First-principles data

crystal  system  method  remark  work function φ [eV]
CrTe2  sheet, +4% uniaxial strain in its plane, at right angles to a shortest lattice vector, other dimensions held  PBEsol  -  5.19
WHfTe4  sheet  LDA  -  5.27
MoSnS₂Te₂  freestanding sheet  PBE+rVV10L  doubtful  4.69
gallium antimonide (GaSb)  freestanding sheet  PBE  doubtful  5.01